{"formula": "surface-hydroxylated anatase TiO₂(001) (4.7 OH_t/nm²)", "case": "F atom (bonded to B; one of 3 alike) of intact adsorbed BF3, adsorbed at a surface density of 0.78 × 10¹⁴ per cm²", "xc": "r²SCAN+rVV10", "remark": "the real surface's full reconstruction is left out", "interatomic distance between bonded F and B atoms [Å]": 1.38, "height relative to the topmost heavy atom of the surface before adsorption [Å]": 2.0}